Calculated properties

Formula  Symmetry  Theory  Bulk modulus [GPa]
LaNiAuAl5  Imm2  r2SCAN meta-GGA  102
Ge$_2$NbTiY$_2$  P$\bar{4}$m2  r2SCAN meta-GGA  99
CaMn$_2$O$_6$S$_2$Sr$_4$  P$\bar{4}$m2  r2SCAN meta-GGA  88
Mo$_4$Nb$_3$V  Pmmm  r2SCAN meta-GGA  227
Au$_6$CuZn  P4/mmm  r2SCAN meta-GGA  152
MgRu$_5$Ti$_4$  P4/mmm  r2SCAN meta-GGA  194
AgAl$_3$As$_2$Se$_2$  P$\bar{4}$m2  r2SCAN meta-GGA  66
BCaNNi  P4/nmm  r2SCAN meta-GGA  139
AgAl$_{14}$Ga  Amm2  r2SCAN meta-GGA  90
CrI$_2$O$_{10}$Th  P2$_1$2$_1$2$_1$  r2SCAN meta-GGA  39
AlCCrMn  P$\bar{3}$m1  r2SCAN meta-GGA  167
ZnCoCr4O8  F-43m  r²SCAN+U  198
B$_2$FeW$_2$  P4/mbm  r2SCAN meta-GGA  318
Cu$_2$Mg$_3$Rh  P4/mmm  r2SCAN meta-GGA  89
Cu$_3$Ga$_4$La$_2$Zn  P$\bar{4}$m2  r2SCAN meta-GGA  90
orthorhombic CoSe$_2$  -  r2SCAN meta-GGA  100
O$_{15}$Rb$_2$Si$_6$Ti  Cc  r2SCAN meta-GGA  41
Sr2FeScAsO3  P4/nmm  r2SCAN meta-GGA  91
InRh$_3$Sc$_2$  P$\bar{3}$m1  r2SCAN meta-GGA  160
CuHf$_2$Mo  P4/mmm  r2SCAN meta-GGA  142
Sc3Zn2Ga  P-3m1  r2SCAN meta-GGA  84
Ni$_2$ScZn  Fm$\bar{3}$m  r2SCAN meta-GGA  138
NaLi3Ge2  Pnma  r2SCAN meta-GGA  31
Al$_2$Hf  Fd$\bar{3}$m  r2SCAN meta-GGA  128